compound  space group  case  method  remark  result
tungsten dioxide (WO$_{2}$)  P2$_{1}$/c  -  r²SCAN  -  average distance between W and its 7 nearest neighbours 2.071 Å
hexagonal Gd2O3  P-3m1  -  r²SCAN  -  max. Γ phonon freq. (computed cell) 582.7 cm^-1; max. atomic spin moment m$_{s}$ 6.906 Bohr magnetons
KNCO  R3m  -  r²SCAN  -  formation energy -1.1 eV per atom
MgBe$_{2}$Sb$_{2}$  P$\bar{3}$m1  -  PET-OMat-S (machine-learned potential)  doubtful: the cell is unstable against strain in DFT  C11 97.61 GPa; C12 39.85 GPa; C13 34.64 GPa; C33 93.10 GPa; C44 -25.71 GPa
CaIr$_{2}$SiGe  I4mm  +2% biaxial strain in the (100) plane  HSE06  -  atomic volume 18 A^3/atom
ordered Hf$_{0.5}$Ti$_{0.5}$O$_{2}$  I4$_{1}$md  +3.6% uniaxial strain along [001], other dimensions held  PET-OMat-S+D3(BJ) (machine-learned potential)  -  lowest zone-center optical phonon frequency (negative if imaginary) -122.1 cm^-1
CdHgZn$_{3}$Te$_{5}$  Imm2  -  Stillinger-Weber (force field)  -  lowest zone-center optical phonon frequency (negative if imaginary) 34.11 cm^-1
PtCuPTe$_{2}$  Cmc2$_{1}$  -  PET-OMAD-S (machine-learned potential)  without LO-TO splitting  highest optical phonon frequency at Γ 337 cm^-1
Hf$_{2}$SnSSe$_{5}$  Cm  -  vdW-DF2  -  atomic volume 28 A^3/atom
PdCu$_{4}$Bi  F$\bar{4}$3m  -  WC  -  formation energy 0.0 eV per atom
In$_{2}$Ga$_{2}$P$_{3}$Sb  Cmm2  -  r²SCAN  -  harmonic average of the effective mass of holes over crystal directions 0.122 m_e
TaPd5  Cmmm  +0.8% biaxial strain in the (010) plane  r²SCAN+D3(BJ)+SOC  -  density of electronic states g(E) within roughly 0.2 eV on either side of the Fermi level 0.483 states/eV per atom; total energy per atom referenced to zero strain 1.497 meV atom⁻¹; average in-plane stress (σ$_{xx}$ + σ$_{yy}$)/2 (tensile > 0) 2.037 GPa
La$_{2}$PtCu$_{3}$  Pmm2  -  HISS  -  calculated bandgap energy 0.0 eV
K$_{5}$AuI$_{4}$  C2/m  -  r²SCAN+rVV10  -  atomic volume 42 A^3/atom
HfTiRuZn  I4/mmm  -  HISS  -  C33 224.3 GPa; C44 98.54 GPa; Voigt-Reuss-Hill Poisson ratio ν$_{VRH}$ 0.264; longitudinal wave velocity of the polycrystalline aggregate 5.416 km s⁻¹; polycrystalline transverse sound velocity 3.066 km s⁻¹; θ$_{D}$^el 402.4 K
In$_{3}$Ga$_{5}$P$_{2}$As$_{6}$  R3m  at 2 GPa  vdW-DF3-opt2  -  calculated bandgap energy 0.0 eV